Calculated properties

Task: estimate the PBEsol result for SiGe (R-3m, no. 166).
Answer: a 3.932 angstrom and length of lattice vector c 38.47 angstrom

Task: estimate the PBE result for a neutral O interstitial (Oᵢ) in GeSiO₄ (Cmmm, no. 65) (simulation box of 24 atoms).
Answer: maximum host-atom displacement 0.691 angstrom

Q: What does PBE+D3(BJ) give for KRbSeBr₃Cl₃ (R3m, no. 160) (remark: doubtful)?
A: The m_e* is 0.46 m₀.

Measurements on undoped ZnSe (wurtzite, P63mc) find a band gap of 2.8 eV (300 K, direct).
Q: What does r2SCAN give for Mg replacing Zn (Mg_Zn) in wurtzite zinc selenide (P6₃mc, no. 186) (1 out of 18)?
A: The theoretical largest energy gap near the Fermi level is 1.813 eV and the theoretical electronic gap between occupied and empty levels is 1.813 eV.

Q: What does HSE06@PBE give for the SnGeN₂ (010) surface (Ima2, no. 46) (3.9 Å thick film)?
A: The theoretical min. direct gap is 2.128 eV.

Q: What does r2SCAN give for a neutral C antisite on the Si site (C_Si) in Si₄Ge₃C (P-43m, no. 215) (relative to the pure elements, supercell of 64 atoms)?
A: The formation energy is 2.64 eV.

Q: What does MACE-MPA-0 (machine-learned potential) give for Al₂Ga₂N₂AsP (Pm, no. 6)?
A: The mean atomic volume is 16.3 A^3/atom.

Experimentally, Bi (A7, R-3m) has a work function of 4.36 eV (photoelectric).
Task: estimate the PBEsol+D3(BJ) result for the (0001) surface of rhombohedral Bi (R-3m) (15.5 Å film).
Answer: workfunction 4.08 eV

Task: estimate the PBE+D3(BJ) result for a nanosheet of β-gallium selenide (P6₃/mmc, no. 194) (2 monolayers).
Answer: cleavage energy 0.31 J/m^2

Task: estimate the LDA result for a neutral Zn vacancy (V_Zn) (site 1 of 3) in 9R-zinc sulfide (simulation box of 24 atoms) (remark: doubtful: the moment doesn't fit the electron count, so bands are partly filled on this k-mesh).
Answer: total spin magnetic moment of the cell 0.592 Bohr magnetons and maximum local spin moment 0.114 Bohr magnetons

Task: estimate the PBEsol result for CoRh (P-6m2, no. 187).
Answer: single-crystal elastic constant C12 167.0 GPa, single-crystal elastic constant C13 134.8 GPa, single-crystal elastic constant C33 439.2 GPa, single-crystal elastic constant C44 104.1 GPa and maximum local spin moment 1.852 Bohr magnetons

Q: What does PBEsol give for the AlGa₂N₃ (11-20) surface (P3m1, no. 156) (7.9 Å thick film)?
A: The electron affinity is 3.94 eV.

Q: What does rev-vdW-DF2 give for a nanosheet of Sn₄SSe₂Te (Pm, no. 6) (2 monolayers) (remark: doubtful)?
A: The cleavage energy is 0.48 J/m^2.

Task: estimate the BLYP result for the magnesium metavanadate (010) surface (C2/m, no. 12) (5.2 Å thick film).
Answer: ionization potential (IP) 7.35 eV

Q: What does LDA give for the vanadium digermanide (0001) surface (P6₂22, no. 180) (8.8 Å thick film)?
A: The density of states N(E) averaged over approximately E_F ± 0.2 eV is 0.967 states/eV per atom, the spin polarisation of the electronic states near the Fermi level is -4.41 % and the maximum local spin moment is 0.900 Bohr magnetons.

Q: What does PW91 give for the (10-11) surface of CoAl4 (R-3m) (4.9 Å film) (remark: doubtful: it includes the strain energy of another functional's geometry)?
A: The specific surface energy is 1.18 J/m^2.

Q: What does r2SCAN give for BiScO₂Se (Cmcm, no. 63)?
A: The mean atomic volume is 17.0 A^3/atom.

Q: What does PBE give for Sc replacing Ta (Sc_Ta) in ditantalum silicide (I4/mcm, no. 140) (1 out of 16)?
A: The density of states N(E) averaged over approximately E_F ± 0.4 eV is 0.595 states/eV per atom.

Q: What does PBEsol give for a neutral Sn antisite on the Ge site (Sn_Ge) in Sn₂GeSi (P-4m2, no. 115) (+0.5% biaxial strain in the (001) plane, 32-atom supercell)?
A: The average outward breathing displacement of the defect's nearest neighbours is 0.127 angstrom and the maximum host-atom displacement is 0.127 angstrom.

Task: estimate the PBEsol result for Te replacing Br (Te_Br) in a sheet of gold(I) bromide (dopant: Te, 5.56%).
Answer: height difference Δz between the highest and lowest atoms 4.443 angstrom, average nearest-neighbor distance at the 2-coordinate dopant site 2.544 angstrom and change in the in-plane area per atom 0.489 %

Task: estimate the r2SCAN result for the CuPt-ordered In₂AsSb (11-20) surface (R3m, no. 160) (6.7 Å thick film).
Answer: electron affinity 4.47 eV

Task: estimate the PBE+D3(BJ) result for Ga₄SeS₃ (Cm, no. 8).
Answer: enthalpy of formation -0.68 eV atom⁻¹

Task: estimate the SevenNet-l3i5 (machine-learned potential) result for Hg₄CdTe₅ (I-4m2, no. 119).
Answer: B_0 34 GPa

Task: estimate the PBEsol result for GaAlIn₂Sb₄ (I-4, no. 82) (remark: doubtful: the gap is so narrow that the bands may be inverted).
Answer: m_e* 0.02 m₀

Experimentally, Al2O3 (phase not stated) has a mean surface energy of 0.905 J/m² (polycrystal).
Q: What does PBE+D3 give for the theta-alumina (001) surface (21.9 Å thick film) (remark: doubtful: it includes the strain energy of another functional's geometry)?
A: The specific surface energy is 1.74 J/m^2.

Q: What does PBEsol give for the NiPtCoMn (110) surface (Pmm2, no. 25) (4.3 Å thick film)?
A: The magnetic moment is 1.66 μ_B/atom.

Q: What does PBEsol give for a nanosheet of SnTiSe₄ (P2/m, no. 10) (2 monolayers)?
A: The density of states N(E) averaged over approximately E_F ± 0.2 eV is 0.229 states/eV per atom.

Q: What does LDA give for the (001) surface of MgAl (Fd-3m) (10.6 Å film) (remark: doubtful: it includes the strain energy of another functional's geometry)?
A: The specific surface energy is 0.94 J/m^2.

Task: estimate the PET-OMat-S (machine-learned potential) result for MoHfN₂ (P-6m2, no. 187).
Answer: single-crystal elastic constant C44 72.72 GPa, VRH Poisson's ratio 0.365, longitudinal sound velocity v_l (polycrystalline) 5.923 km/s, transverse elastic wave velocity in the polycrystal 2.730 km/s and Debye temperature from elastic wave velocities 393.3 K

As measured, SnS (Pnma) has an electron affinity of 3.65 eV (single crystal, 300 K, XPS and IPES).
Q: What does PBE give for the orthorhombic tin monosulfide (010) surface (Pnma, no. 62) (4.0 Å thick film)?
A: The electron affinity is 3.82 eV.

Task: estimate the mBJ result for MgCd2ZnS4 (P3m1) (under +0.5% of biaxial strain in the (0001) plane).
Answer: theoretical largest energy gap near the Fermi level 3.149 eV and theoretical electronic gap between occupied and empty levels 3.149 eV

Q: What does LDA give for the (110) surface of CoNiAl2 (P4/mmm) (10.2 Å film) (remark: doubtful)?
A: The workfunction is 5.02 eV.